Simulation summary

* Ir(111), with a quarter layer of O in fcc hollows (2×2), surface Ir atom (bonded to 9 Ir, and to Cl of the adsorbate; 1.2 Å below the adsorbate-free surface's top heavy atom; one of 2 alike) beside intact adsorbed WOCl4, coverage 0.98 per nm²: r2SCAN ΔSCF on r2SCAN+rVV10 geometries (remark: its lab check passed, but had no case like this; partly dissociated, with a bond stretched by over 18%; at best metastable, as a reacted form is lower; a bond of the surface opens) core-level Ir 4f7/2 binding energy (from the Fermi level, calibrated to one measured line) 60.52 eV, core-level Ir 4f7/2 binding-energy shift (relative to the substrate's own line) -0.29 eV, initial-state part of the Ir 4f7/2 shift (relative to the substrate's own line) -0.33 eV, final-state (screening) part of the Ir 4f7/2 shift (relative to the substrate's own line) 0.04 eV